{"compound": "isolated Pd adatom at the A step of stepped Zn(0001) (square microfacet)", "method": "transition-state theory on RPBE", "remark": "the same calculation in r2SCAN+rVV10 missed its lab check on barriers; the adatom is metastable, as it's lower once it enters or rearranges the surface; the prefactor is assumed, and may be tenfold off", "ledge-diffusion hop rate per path along the step bottom at 25 °C [s⁻¹]": 7.4e+09, "ledge-diffusion hop rate per path along the step bottom at 100 °C [s⁻¹]": 3.6e+10, "ledge-diffusion hop rate per path along the step bottom at 250 °C [s⁻¹]": 2.3e+11}
{"compound": "isolated Sb adatom at the A step of stepped Au(111) (square microfacet)", "method": "transition-state theory on r2SCAN+rVV10", "remark": "this method missed its lab check on barriers", "ledge-diffusion hop rate per path along the step bottom at 25 °C [s⁻¹]": 210, "ledge-diffusion hop rate per path along the step bottom at 100 °C [s⁻¹]": 23000, "ledge-diffusion hop rate per path along the step bottom at 250 °C [s⁻¹]": 4.9e+06, "ledge-diffusion hop rate per path along the step bottom at 400 °C [s⁻¹]": 9.5e+07}
{"compound": "isolated Sb adatom at the A step of stepped Hf(0001) (square microfacet)", "method": "transition-state theory on RPBE with PBEsol's prefactor", "remark": "the same calculation in r2SCAN+rVV10 missed its lab check on barriers; the slab's magnetism may be an artefact", "ledge-diffusion hop rate per path along the step bottom at 25 °C [s⁻¹]": 1e+07, "ledge-diffusion hop rate per path along the step bottom at 100 °C [s⁻¹]": 1.2e+08, "ledge-diffusion hop rate per path along the step bottom at 250 °C [s⁻¹]": 1.8e+09, "ledge-diffusion hop rate per path along the step bottom at 400 °C [s⁻¹]": 8.4e+09}
{"compound": "single Hf atom adsorbed at a close-packed step of Mo(110)", "method": "transition-state theory on r2SCAN+rVV10", "remark": "this method missed its lab check on barriers; the slab's magnetism may be an artefact", "ledge-diffusion hop rate per path along the step bottom at 25 °C [s⁻¹]": 3800, "ledge-diffusion hop rate per path along the step bottom at 100 °C [s⁻¹]": 210000, "ledge-diffusion hop rate per path along the step bottom at 250 °C [s⁻¹]": 2e+07, "ledge-diffusion hop rate per path along the step bottom at 400 °C [s⁻¹]": 2.6e+08}